Calculated properties

Compound & Symmetry & Theory & Remark & Formation energy [eV per atom] \\
\hline
Mg2Mo3O8 & P63mc & r2SCAN meta-GGA & doubtful: the cells may differ in a second way, such as a distortion that only some of them made, so their differences needn't come from the stated change & -2.37 \\
Mg$_3$Rh$_2$Ir & Cmmm & OFR2 & doubtful: it includes the strain energy of another functional's geometry & -0.35 \\
RbKLi$_2$S$_2$ & P4mm & GAM & - & -1.00 \\
GeSi$_4$ & C2/m & DFT-LDA & - & 0.01 \\
YMg$_3$Pt$_4$Sb$_4$ & P-43m & TPSS & doubtful: it includes the strain energy of another functional's geometry & -0.76 \\
Na$_2$InI$_3$ & Immm & WC & - & -1.12 \\
TaNb$_3$C$_3$ & R3m & optB86b-vdW & - & -0.63 \\
CaNi$_3$Al$_2$ & P6/mmm & RPA@r2SCAN & - & -0.44 \\